DFT results

compound; symmetry; case; theory; remark; result
one Ti atom inserted into a silicon-rich a-SiN:H network containing 13% hydrogen; -; total cell charge 0, mean over cells of the lowest-energy site; DD-PBE0 on r2SCAN geometries; "not checked against measurements; the glass is a bond-switching model"; solution energy (against a free Ti atom) -4.01 eV
hexagonal Ti3SiC2; P6_3/mmc; interstitial Fe atom; RPBE on r2SCAN geometries; not checked against measurements; solution energy (against bulk Fe) 0.91 eV
Pd2Si; P-62m; Ca on Si's site, the lowest of the inequivalent sites; optB86b-vdW on r2SCAN geometries; not checked against measurements; solution energy (against bulk Ca and bulk Si) 0.83 eV
cubic Mo3Si; Pm-3n; Si-site In, rich limits from the elemental reference phases or the onset of spontaneous vacancy formation, neglecting secondary compound phases; PBEsol on r2SCAN geometries; not checked against measurements; "solution energy (Mo-rich, In from bulk In) 0.77 eV; solution energy (Si-rich, In from bulk In) 2.25 eV"
W_i in amorphous Si4O5N2; -; total cell charge 0, mean over cells of the lowest-energy site; r2SCAN+rVV10 on r2SCAN geometries; "not checked against measurements; a learned potential made the glass"; "solution energy (against bulk W) 4.10 eV; solution energy (against a free W atom) -4.26 eV"
orthorhombic MoN; Pnma; Mo-site Mg; RPBE on r2SCAN geometries; "not checked against measurements; the perfect host can distort, which makes this less sure"; solution energy (against bulk Mg and bulk Mo) -0.70 eV
RuAl; Pm-3m; Ir on Al's site, rich limits set by the pure elements or spontaneous vacancies, ignoring other compounds; DFT-r2SCAN; not checked against measurements; "solution energy (Ru-rich, Ir from bulk Ir) 0.63 eV; solution energy (Al-rich, Ir from bulk Ir) 2.06 eV"
hexagonal MoP; P-6m2; P-site Pt; PBEsol on r2SCAN geometries; not checked against measurements; solution energy (against bulk Pt and bulk P) 3.20 eV
Co_i in amorphous GeSe; -; +2 charge state, Fermi level at the middle of the gap, averaged over supercells using the most stable site in each; DD-PBE0 on r2SCAN geometries; "not checked against measurements; a learned potential made the glass"; solution energy (against a free Co atom) -4.04 eV
cubic CoSi2; Fm-3m; Co-site Rh; PBEsol on r2SCAN geometries; not checked against measurements; solution energy (against bulk Rh and bulk Co) 0.14 eV
an extra Ir atom in borosilicate glass with four B to 15 Si; -; charge 0, mean over cells' lowest sites; DD-PBE0 on r2SCAN geometries; "not checked against measurements; the glass is a bond-switching model"; solution energy (against a free Ir atom) -1.23 eV
hexagonal VSi2; P6_222; boron trapped by the silicon vacancy, B neighbouring 5 Si and 5 V, vacancy creation included, B dissolved from rhombohedral α-B, Si removed to its elemental phase; RPBE on rescaled r2SCAN geometries; not checked against measurements; solution energy (without zero-point energy) 1.29 eV
an extra Rh atom in organosilicate glass (SiCOH) with CH2 as a quarter of its bridges; -; charge 0, mean over cells' lowest sites; HSE06 on r2SCAN geometries; "not checked against measurements; the glass is a bond-switching model"; solution energy (against a free Rh atom) -1.49 eV
Ta4N5; I4/m; Ge on N's site, the lowest of the inequivalent sites, rich limits set by the pure elements or spontaneous vacancies, ignoring other compounds; RPBE on r2SCAN geometries; not checked against measurements; "solution energy (Ta-rich, Ge from bulk Ge) 3.29 eV; solution energy (N-rich, Ge from bulk Ge) 4.70 eV"
Ni_i in amorphous In2O3; -; -1 charge state, Fermi level at the middle of the gap, averaged over supercells using the most stable site in each; PBEsol on r2SCAN geometries; "not checked against measurements; a learned potential made the glass; charge or spin leaves the guest in some cells"; "solution energy (against bulk Ni) 0.64 eV; solution energy (against a free Ni atom) -4.82 eV"
hexagonal TaN; P-62m; interstitial Be atom; DFT-r2SCAN; "not checked against measurements; may not be converged with the cell's size"; solution energy (against bulk Be) 4.89 eV
Mo2C; Pbcn; Cr on Mo's site; RPBE on r2SCAN geometries; not checked against measurements; solution energy (against bulk Cr and bulk Mo) 0.33 eV
tetragonal TiTaN2; I4_1/amd; Ti-site Ge, ordered phase of the alloy; PBEsol on r2SCAN geometries; not checked against measurements; solution energy (against bulk Ge and bulk Ti) 5.40 eV
tetragonal TiAlN2; I4_1/amd; Ti-site Ta, ordered phase of the alloy; optB86b-vdW on r2SCAN geometries; not checked against measurements; solution energy (against bulk Ta and bulk Ti) 1.69 eV
hexagonal NbSi2; P6_222; interstitial C atom, C at the most stable site, with 4 Si neighbors, diamond reference; DFT-r2SCAN; not checked against measurements; solution energy (without zero-point energy) 2.78 eV
tetragonal IrO2; P4_2/mnm; Ir-site Ge, rich limits from the elemental reference phases or the onset of spontaneous vacancy formation, neglecting secondary compound phases; PBEsol on r2SCAN geometries; not checked against measurements; "solution energy (Ir-rich, Ge from bulk Ge) -2.22 eV; solution energy (O-rich, Ge from bulk Ge) -4.88 eV"
amorphous phase of GeSe2; -; one triplet O2 molecule, lowest-energy site in one cell, centered 3.32 Å from the nearest atom of the pristine glass, shortest contact O–Ge 3.33 Å; rev-vdW-DF2 on r2SCAN+rVV10 geometries; "not checked against measurements; a learned potential made the glass; the search can miss sites where the gas takes an electron or reacts"; solution energy (from the free gas, negative if bound) -0.22 eV
Ti2AlC; P63/mmc; interstitial V; PBEsol on r2SCAN geometries; not checked against measurements; solution energy (against bulk V) 2.29 eV
orthorhombic IrSi; Pnma; Si-site Sb; optB86b-vdW on r2SCAN geometries; not checked against measurements; solution energy (against bulk Sb and bulk Si) 1.38 eV